Simulation summary

When CaSO (Imm2, no. 44) is calculated with RPA@r2SCAN (remark: doubtful: the cell and its end members may not have kept one structure), the excess enthalpy over a mechanical mixture of Immm CaO2 and Immm CaS2 is -64.70 meV atom⁻¹.
When Ca3S5O (Imm2, no. 44) is calculated with HSE06 hybrid DFT (remark: doubtful: the cell and its end members may not have kept one structure), the excess enthalpy over a mechanical mixture of Immm CaO2 and Immm CaS2 is -10.53 meV atom⁻¹.